| Crystal | Symmetry | System | Theory | Remark | Result |
|---|---|---|---|---|---|
| AsO2 (arsenic dioxide) | Pnma, #62 | 2D form, 1 layer | r2SCAN+D4 | doubtful: it includes the strain energy of another functional's geometry | formation energy from the elements -1.12 eV atom⁻¹ |
| Zn10STe9 | Cm, #8 | I_Te defect (site 9 of 9), 11.1% I | r2SCAN | - | length of lattice vector a 35.03 Å; unit-cell parameter b 4.404 Å; lattice constant c 7.376 Å; ⟨d_NN⟩ (dopant site, 4-fold coordination) 2.876 Å; per-atom volume change ΔV/V_0 2.689 % |
| CsCd4P3 | P4/mmm, #123 | - | PBEsol | - | calculated width of the largest electronic gap close to E_F 0.449 eV; calculated energy gap between occupied and unoccupied states 0.449 eV |
| NaZnSO4F | C2/c, #15 | Cl_O defect (site 2 of 2), 1 in 16 | DD-RSH-CAM | - | calculated width of the largest electronic gap close to E_F 4.990 eV; calculated energy gap between occupied and unoccupied states 4.990 eV; net μ_spin per cell 1 Bohr magnetons; largest single-site spin moment (m_max) 0.169 Bohr magnetons |
| SrCaPdGa | Amm2, #38 | - | LDA | - | electronic DOS in a window of about ±0.2 eV centered on the Fermi energy 0.638 states/eV per atom; average Fermi velocity 4.332 10⁵ m/s |
| L12 DyAl3 (111) surface | - | 4.9 Å film | PBEsol | - | work function φ 3.40 eV |
| Mg2AuGa2 | C2/m, #12 | Li_Au defect, 1 in 6 | PBEsol | - | electronic DOS in a window of about ±0.4 eV centered on the Fermi energy 0.315 states/eV per atom |
| Ca2Sn2AsP | - | film, in (110) orientation,, about 12 Å thick, with Ba for the outermost Ca | BEEF-vdW | - | work function φ 3.11 eV |
| famatinite Cu3SbS4 | I-42m | Sn substituting for Cu (site 2 of 2), 1 in 12 | r2SCAN | - | ΔE_sub 1.32 eV |
| CuAsSe (100) surface | Pnma, #62 | 5.8 Å film | optB88-vdW | doubtful: it includes the strain energy of another functional's geometry | surface energy per unit area 0.53 J/m^2 |
| Co4Zn4Sn2SiGe | Imm2, #44 | - | MACE-MPA-0 (machine-learned potential) | - | formation energy from the elements -0.09 eV atom⁻¹ |
| Hf3SnO8 | C2/m | neutral Hf vacancy (site 1 of 2), 36-atom cell | HSE12 | - | calculated energy gap between occupied and unoccupied states 2.578 eV; net μ_spin per cell 4 Bohr magnetons; largest single-site spin moment (m_max) 0.876 Bohr magnetons |